Calculations on K₄LiN₃Sn₂ (space group P2₁2₁2₁, #19) with DFT (r2SCAN) yield a maximum on-site magnetic moment of 0.27 μB, a saturation magnetization of 0.00 T and an E(lowest non-FM order) − E(FM) of -4 meV per magnetic atom. Calculations on Cr₂GeTe₃ (space group P2₁/m, #11) with r2SCAN+rVV10 (remark: the magnetic order is undecided) yield a maximum on-site magnetic moment of 3.61 μB, a saturation magnetization of 0.53 T, a magnitude of the spin polarization at the Fermi level of 75 % and an E(lowest non-FM order) − E(FM) of 3 meV per magnetic atom. Calculations on In2CrO3 (space group Cm) with r2SCAN+U (remark: the magnetic order is undecided) yield a maximum on-site magnetic moment of 2.45 μB, a saturation magnetization of 0.40 T, a magnitude of the spin polarization at the Fermi level of 4 % and an E(lowest non-FM order) − E(FM) of 0.0 meV per magnetic atom. With DFT (r2SCAN), we obtain for As₂BeMn₆Nb₆Si₃ (space group P-6, #174) a maximum on-site magnetic moment of 3.09 μB, a saturation magnetization of 0.00 T, a magnitude of the spin polarization at the Fermi level of 0.00 % and an E(lowest non-FM order) − E(FM) of -61 meV per magnetic atom. Calculations on MnAlB (space group C2/m) with DFT (r2SCAN) yield a maximum on-site magnetic moment of 0.84 μB, a saturation magnetization of 0.00 T, a magnitude of the spin polarization at the Fermi level of 0.00 % and an E(lowest non-FM order) − E(FM) of -73 meV per magnetic atom. Calculations on Cr₃GaGe₂Ti₃ (space group P-62m, #189) with DFT (r2SCAN) yield a maximum on-site magnetic moment of 2.31 μB, a saturation magnetization of 0.41 T, a magnitude of the spin polarization at the Fermi level of 1 % and an E(lowest non-FM order) − E(FM) of 105 meV per magnetic atom. With DFT (r2SCAN), we obtain for As₄BaCoFe₃K (space group Ccc2, #37) a maximum on-site magnetic moment of 2.86 μB, a saturation magnetization of 0.00 T and a magnitude of the spin polarization at the Fermi level of 0.00 %. With DFT (r2SCAN), we obtain for TlPr2MnTe5 (space group P-1) (remark: 4f moments left out) a maximum on-site magnetic moment of 4.33 μB, a saturation magnetization of 0.00 T, a magnitude of the spin polarization at the Fermi level of 0.00 % and an E(lowest non-FM order) − E(FM) of -59 meV per magnetic atom. With r2SCAN+rVV10, we obtain for FeScAlCrTe6 (space group P21) a maximum on-site magnetic moment of 3.39 μB, a saturation magnetization of 0.00 T and an E(lowest non-FM order) − E(FM) of -160 meV per magnetic atom. With r2SCAN+U, we obtain for Mg₂Nb₂O₈V (space group C2/c, #15) a maximum on-site magnetic moment of 2.16 μB, a saturation magnetization of 0.00 T and an E(lowest non-FM order) − E(FM) of -44 meV per magnetic atom. With DFT (r2SCAN), we obtain for CaHf₂MnSe₆ (space group P2/m, #10) a maximum on-site magnetic moment of 4.43 μB, a saturation magnetization of 0.00 T and an E(lowest non-FM order) − E(FM) of -11 meV per magnetic atom. Calculations on Ca₃O₅Ru (space group Pbcm, #57) with DFT (r2SCAN) yield a maximum on-site magnetic moment of 1.74 μB, a saturation magnetization of 0.00 T and an E(lowest non-FM order) − E(FM) of -73 meV per magnetic atom.